Computed values

We ran hybrid DFT (HSE06) on a Ge dangling bond (backed by two Ge and one O) with added SH near the interface of HfO2 on Ge(001) (0.3 Å into the Ge from interface 2, the lower (001) face of Ge against HfO2) (remark: one site in one model; this method missed its lab check) and found that its isotropic O-17 hyperfine coupling of the atom with the most spin (charge state +1) is -79.8 MHz.
When the V_C–F complex in WC (tungsten monocarbide) (space group P-6m2) (6 W and 8 C around F, counting C vacancy formation relative to pure C, F supplied by HF with loss of H2) is calculated with DFT (r2SCAN) (remark: not checked against measurements), the solution energy (without zero-point energy) is 3.18 eV and the solution energy (with zero-point energy) is 3.13 eV.
When the splitting of adsorbed SiH2I2 into adsorbed SiH2I and one I adatom on the Si-terminated (112) face of tetragonal MoSi2 precovered with iodine at an areal density of 5.6 atoms/nm² (in-plane cell area 1.24 nm²) is calculated with harmonic transition-state theory on optB88-vdW//rev-vdW-DF2 (remark: the same calculation in rev-vdW-DF2 missed its lab check on clean surfaces' barriers; the surface itself rearranges; the barrier may be far too high, as the path may not begin at the reactant's lowest pose; the layer rearranges into a higher form than its reference, and a lower one may exist; the search may have missed a lower arrangement of the layer), the log10 of the forward rate constant in s⁻¹ (200 °C) is -2.2, the log10 of the forward rate constant in s⁻¹ (300 °C) is 0.4 and the log10 of the forward rate constant in s⁻¹ (400 °C) is 2.1.
We ran ωB97M-V/C-PCM//B3LYP-D4 on the cleavage of the Si–Br bond in SiH2(SiH3)–Br (a cluster model of halogen-etched silicon) by HF in aqueous solution (plus 3 explicit H2O, etchant conc. 1 M, proceeding associatively) (remark: this method missed its lab check; no saddle was found, so a constrained structure stands in for it) and found that its Gibbs energy of the second transition state relative to the separated reactants (Si-Br breaks, 25 °C) is 6.9 kJ/mol.
When a single Ir adatom at a B step (with a triangular microfacet) of Zr(0001) is calculated with r2SCAN+rVV10 (remark: this method missed its lab check on metal adatoms; the slab's magnetism may be an artefact), the adsorption energy at the step's foot, from the free atom (negative if bound) is -8.939 eV.
When a Ga atom (with a share of the trapped electrons; neighbours O at 1.86, 1.90 and 1.93 Å; nearest metal In at 2.69 Å; 4.2 Å from the defect) at an O vacancy holding one H (charge -1; as H on metal; the missing O was bonded to 1 In, 1 Ga and 2 Zn; nearest metals Zn at 1.8 Å, Zn at 1.9 Å, Ga at 2.1 Å, In at 2.4 Å and In at 3.4 Å) in a-In–Ga–Zn–O with cation ratio In:Ga:Zn = 2:3:1 is calculated with HSE06 ΔSCF on r2SCAN geometries (remark: not checked against measurements; a learned potential made the glass; metals trap two of the electrons, and in HSE06 such forms are almost never as stable as charge +1; without the cell's charged background, about 0.2 eV higher per unit of positive charge), the core-level Ga 2p binding-energy shift (relative to its element's mean in the defect-free film) is -0.63 eV.
We ran DFT (r2SCAN) on an O atom (bonded to 1 In and 3 Zn; to 1 In and 2 Zn without the defect; 3.41 Å from the defect) at an O vacancy (charge 0; the missing O was bonded to 1 In, 2 Ga and 1 Zn; nearest metals In at 1.6 Å, Ga at 2.0 Å, Zn at 2.1 Å, Ga at 2.2 Å and Zn at 3.6 Å) in a-In–Ga–Zn–O with cation ratio In:Ga:Zn = 1:3:2 (remark: such values missed their lab check; a learned potential made the glass) and found that its quadrupole coupling C_Q of ¹⁷O is -2.52 MHz and its field-gradient asymmetry η is 0.41.
When gaseous NiCp(OH) (name: (cyclopentadienyl)(hydroxo)nickel) is calculated with G0W0@ωB97X-D3(BJ)//ωB97X-D3(BJ) (remark: not checked against measurements), the binding energy of occupied level 19 (counted from the highest, with levels of like energy grouped) is 17.9 eV, the binding energy of occupied level 20 (counted from the highest, with levels of like energy grouped) is 18.4 eV, the binding energy of occupied level 21 (counted from the highest, with levels of like energy grouped) is 22.9 eV, the binding energy of occupied level 22 (counted from the highest, with levels of like energy grouped) is 27.5 eV and the binding energy of occupied level 23 (counted from the highest, with levels of like energy grouped) is 29.0 eV.
When a Ga atom (bonded to 5 O; 3.94 Å from the defect) at an O vacancy holding one H (charge -1; as H on metal; the missing O was bonded to 1 In and 2 Ga; nearest metals Ga at 1.3 Å, Ga at 2.0 Å, In at 2.2 Å, Ga at 3.5 Å and Ga at 3.6 Å) in a-InGaO (In:Ga = 1:5) is calculated with DFT (r2SCAN) (remark: such values missed their lab check; a learned potential made the glass; metals trap two of the electrons, and in HSE06 such forms are almost never as stable as charge +1), the quadrupole coupling C_Q of ⁷¹Ga is 21.1 MHz and the field-gradient asymmetry η is 0.77.
When a shorted capacitor of polar (Pca21) ZrO2 (111) between Ru(0001) electrodes (6 cation planes thick, hcp Ru strained to fit the film, abrupt single-domain model, polarization counted from cubic fluorite, polarized from bottom to top, with one O vacancy just above cation plane 1 from the bottom (by its place in the cubic fluorite), on a site that is fourfold in the bulk, one per 46 Å², neutral cell) is calculated with r2SCAN+rVV10 (remark: not checked against measurements), the number of electrons that the defect gives the bottom electrode's own atoms (Bader) is 0.84 and the number of electrons that the defect gives the top electrode's own atoms (Bader) is 0.02.
We ran rev-vdW-DF2 on the band of the bend of OH bonded to Si (the lower in wavenumber of 2 such; one mode per cell) at the reacting site after the step O-SiH2I* + H2O → O-SiH2(OH)* + HI (earlier: SiH2I2 binds at O-H and loses I as HI) on α-cristobalite SiO2(101) with 4.9 single silanols per nm² (1.6 nm² cell) (remark: not checked against measurements; the product may have lower forms) and found that its infrared intensity (per cell, field normal to the surface) is 18 km/mol.
When a ligand-transfer intermediate in the gas-phase reaction WH3F3 + AlH3 → WH4F2 + AlH2F (total spin 0, having both the existing and the new bonds) is calculated with ωB97X-D3(BJ), the Al-F distance (bond that the reaction forms) is 1.80 Å and the Al-F Mayer bond order (bond that the reaction forms) is 0.64.
We ran RPBE//r2SCAN+rVV10 on the reaction BH3(g) + Cl* → BH2* + HCl(g) (exchange with a surface group; the two bonds swap partners) at a surface Ge atom on Cl-covered Ge(110) (1.36 nm² cell) (remark: not checked against measurements; includes the strain of a crowded layer) and found that its adsorption energy before reaction (negative if bound) is 0.08 eV and its reaction energy (from the separated reactants to the separated products) is -0.39 eV.
When the V_Al–Br complex in Ni2Al3 (space group P-3m1) (energetically most favorable Al site) is calculated with RPBE on rescaled r2SCAN geometries (remark: not checked against measurements; the lowest interstitial has a host atom off its site, which may take a high barrier to reach; includes the vacancy's move to another kind of site), the log10 of the vacancies per host atom needed to trap half of the Br (100 °C) is -39.3, the log10 of the vacancies per host atom needed to trap half of the Br (400 °C) is -22.0 and the log10 of the vacancies per host atom needed to trap half of the Br (800 °C) is -13.9.
We ran DFT-PBEsol on the band of the bend of CH bonded to two C and Hf (the 5th highest in wavenumber of 6 such; 4 modes per cell) at the reacting site after the step O-H* + HfCp2Cl2 → O-Hf(C5H5)2Cl* + HCl on hydroxylated m-HfO2(-111) with 2.3 terminal and 2.3 bridging OH groups per nm² (in-plane cell area of 1.3 nm²) (remark: not checked against measurements; the product may have lower forms) and found that its infrared intensity (per cell, field normal to the surface) is 2.8 km/mol.
We ran RPBE on r2SCAN geometries on Cr hopping between interstitial positions in IrO2 (iridium dioxide) (space group P4_2/mnm) (remark: not checked against measurements) and found that its migration barrier (along [001]) is 0.39 eV, its migration barrier (in all three dimensions) is 1.76 eV and its solution energy at the highest saddle (against bulk Cr) is 1.41 eV.